Computed values

Ga2SeS (No. 164), two-dimensional (2D) nanosheet, 1 ML / HSE06@PBE (remark: doubtful) / electron affinity: 3.25 eV